{"compound": "w-AlN", "system": "complex formed by a missing nitrogen atom and a carbon-on-nitrogen substitution (VN–CN), charge +3, spin 1/2, about Cs symmetry, nucleus: Al with 4 N at 1.88 to 1.92 Å, 4.82 Å from the atom with the most spin, mean of 2 alike", "method": "PBEsol on HSE06 geometries", "remark": "the isotropic part lacks core polarization", "isotropic ²⁷Al hyperfine coupling a [MHz]": 4.00, "axial ²⁷Al hyperfine coupling b (A∥ = a + 2b) [MHz]": 1.90}
{"compound": "monoclinic HfO2", "system": "aluminum-on-hafnium substitution (AlHf), charge 0, spin 1/2, about C1 symmetry, nucleus: Al with 6 O at 1.85 to 2.10 Å, part of the defect, 2.1 Å from the atom with the most spin", "method": "HSE06", "remark": "a lower, rearranged state exists; the isotropic part lacks core polarization", "isotropic ²⁷Al hyperfine coupling a [MHz]": -15.0, "axial ²⁷Al hyperfine coupling b (A∥ = a + 2b) [MHz]": 0.85}
{"compound": "alpha-Al2O3", "space_group": "R-3c", "system": "N on O's site next to a vacancy of Al, charge -3, spin 1/2, about C1 symmetry, nucleus: Al with 5 O at 1.85 to 2.00 Å and 1 N at 1.89 Å, 1.89 Å from the atom with the most spin", "method": "DD-PBE0 on HSE06 geometries", "remark": "the isotropic part lacks core polarization", "isotropic ²⁷Al hyperfine coupling a [MHz]": -29.4, "axial ²⁷Al hyperfine coupling b (A∥ = a + 2b) [MHz]": 0.62}
{"compound": "c-In2O3", "system": "aluminum-on-indium substitution (AlIn), charge +1, spin 1/2, on the In site with 6 O at a mean 2.19 Å, about C2 symmetry, nucleus: Al with 6 O at 1.93 to 2.00 Å, part of the defect, 1.93 Å from the atom with the most spin", "method": "r2SCAN on HSE06 geometries", "remark": "the isotropic part lacks core polarization", "isotropic ²⁷Al hyperfine coupling a [MHz]": -26.3, "axial ²⁷Al hyperfine coupling b (A∥ = a + 2b) [MHz]": -0.55}
{"compound": "baddeleyite (ZrO2)", "system": "aluminum-on-zirconium substitution (AlZr), charge +1, spin 1, about C1 symmetry, nucleus: Al with 6 O at 1.85 to 2.10 Å, part of the defect, 2.1 Å from the atom with the most spin", "method": "PBEsol on HSE06 geometries", "remark": "a lower, rearranged state exists; the isotropic part lacks core polarization", "isotropic ²⁷Al hyperfine coupling a [MHz]": -7.29, "axial ²⁷Al hyperfine coupling b (A∥ = a + 2b) [MHz]": 0.25}